First-principles data

compound	space group	method	result
Ag2Ti4O9	C2/m	r²SCAN	heat of formation -2.7 eV per atom
rhombohedral Co2Ga4Mn(11-20) slab	R-3m	r²SCAN	work function 4.7 eV
tetragonal Hf4N5	I4/m	r²SCAN+rVV10	Wulff shape elongation 1; equilibrium morphology flatness 1; relative area of the most exposed facet family in the Wulff construction 58 %; weighted surface energy γ̄ (Wulff shape) 1.72 J m-2; 5 nm particle formation energy -1.736 eV per atom; sphericity Ψ of the equilibrium particle shape 0.85
monoclinic CoSi2Ta2	C2/m	DFT-LDA	net magnetization 0.0 μB per atom